* Sc5SiTe5 (P-1), neutral Sc-on-Te antisite (site 1 of 3), 33-atom cell: DFT (PBEsol) DOS near EF (about ±0.4 eV) 0.471 states/eV per atom
* HfRh6Si4 (P-6m2), neutral Rh-on-Si antisite (9-fold site), 33-atom cell: optB86b-vdW DOS near EF (about ±0.4 eV) 0.635 states/eV per atom
* Cu₂Bi₅O₁₂ (C2/m), neutral vacancy on the O sublattice (V(O)) (next to 1 Bi and 2 Cu), 38-atom cell: r2SCAN meta-GGA DOS near EF (about ±0.4 eV) 0.156 states/eV per atom, spin polarisation in the vicinity of the Fermi level -21.60 %, total spin magnetic moment of the cell 4 μB, max. atomic spin moment ms 0.979 μB
* tetragonal Fe2B (I4/mcm), Pb substituting for Fe, 1 in 16: r2SCAN+rVV10 DOS near EF (about ±0.4 eV) 0.499 states/eV per atom, spin polarisation in the vicinity of the Fermi level -42.54 %, total spin magnetic moment of the cell 33.84 μB, max. atomic spin moment ms 2.613 μB
* CaLa₂Cu₂Al₇ (C2/m), neutral Cu-on-La antisite (Cu(La)), 36-atom cell: DFT (PBEsol) DOS near EF (about ±0.4 eV) 0.428 states/eV per atom
* ZrNbAlC (P3̄m1), Ge substitutional on Al (Ge(Al)), 1 in 8: rev-vdW-DF2 DOS near EF (about ±0.4 eV) 0.379 states/eV per atom
* Ta₃W (P4/mmm), Ti substitutional on W (Ti(W)), 1 in 8: HSE06 hybrid DFT DOS near EF (about ±0.4 eV) 0.910 states/eV per atom
* Li₂OsCl₆ (R3̄), Zn substitutional on Li (Zn(Li)), 1 in 8: DFT-LDA DOS near EF (about ±0.4 eV) 0.588 states/eV per atom, spin polarisation in the vicinity of the Fermi level -35.74 %, total spin magnetic moment of the cell 5.01 μB, max. atomic spin moment ms 1.176 μB
* CaRu₆P₄ (P6̄m2), neutral interstitial N (Nᵢ), 33-atom cell: HSE06 hybrid DFT DOS near EF (about ±0.4 eV) 0.358 states/eV per atom
* Sr₂PtPd₃Ga₄ (P4̄m2): TPSS DOS near EF (about ±0.4 eV) 0.509 states/eV per atom
* MgPt₈ (I4/mmm): r2SCAN+rVV10 DOS near EF (about ±0.4 eV) 0.933 states/eV per atom
* Zr₃AlC₂ MAX phase, Sb substitutional on Zr (Sb(Zr)) (6-fold site), 1 in 18: DFT (PBEsol) DOS near EF (about ±0.4 eV) 0.363 states/eV per atom